Computed values

HSE06 predicts that a N–Sc defect pair (N_O–Sc_Mg) in rock salt MgO (most favourable atomic arrangement for each defect charge) (remark: the pair may not be bound; the supercell may bias an open shell's anisotropy; not checked against measurements) has a min. slope of formation energy vs. (001) biaxial tensile strain across orientational variants of the defect, q = +2, EF = VBM of -156 meV/%, a maximum dE_f/dε over defect orientations for biaxial tensile strain in the (001) plane, q = +2, EF at the VBM of -149 meV/%, a minimum ∂E_form/∂ε over orientations, uniaxial tension along [110] with lateral relaxation, charge state +2, Fermi level at Ev of -75 meV/% and a strain coefficient of the formation energy (tension positive) for uniaxial loading along [110] with free lateral relaxation, most positive over orientations, charge +2, Fermi level at EV of -71 meV/%.
r2SCAN gives the (001) surface plane of ZrSi2 (Cmcm, No. 63) (C49 structure, axes c < a < b, 18.3 Å slab, relaxed in the 1×1 cell, cut between atomic planes 1.83 Å apart, with Zr and Si outermost on both sides, for the Zr atom 0.20 Å below the outermost atom) a vertical shift from the bulk lattice site (positive towards the vacuum) of -0.07 Å, an in-plane displacement from the bulk position of 0.01 Å, a Bader charge of 1.42 e and a minimum Zr-Si distance of 2.667 Å.
HSE06 on r2SCAN geometries predicts that an O atom (bonded to 3 In and 1 Zn; 3.48 Å from the defect) at interstitial H (charge -1; as a hydroxyl; nearest metals Ga at 2.4 Å, In at 2.6 Å, In at 2.7 Å, In at 2.7 Å and In at 3.2 Å) in amorphous InGaZnO_x (In/Ga/Zn molar ratio 10/1/1) (remark: such values missed their lab check; a learned potential made the glass; metals trap two of the electrons, and in HSE06 such forms are almost never as stable as charge +1; includes a lasting rearrangement of the glass) has a ¹⁷O quadrupolar coupling constant C_Q of 2.63 MHz.
HSE06 ΔSCF on r2SCAN geometries predicts that a Ca–Ge defect pair (Ca_Ga–Ge_Ga) in β-Ga2O3 (C2/m, No. 12) (charge 0, on the Ga site with 6 O at 1.94 to 2.07 Å and the Ga site with 4 O at 1.84 to 1.87 Å, atom: Ge with 4 O at 1.73 to 1.78 Å, part of the defect) (remark: such values missed their lab check) has a Ge 2p BE shift referenced to the germanium-on-gallium defect with charge +1 of -0.43 eV.